Computed values

1. C4VWZr2, thin film exposing the (11-20) face, ~8 Å thick, outermost Zr replaced by Hf: HSE06 density of electronic states g(E) within roughly 0.2 eV on either side of the Fermi level 0.250 states/eV per atom
2. CoFe2(11-20) slab in P-3m1, t_film = 7.9 Å: r2SCAN density of electronic states g(E) within roughly 0.2 eV on either side of the Fermi level 0.536 states/eV per atom, spin polarization near EF -51.67 %, maximum local spin moment 3.050 μB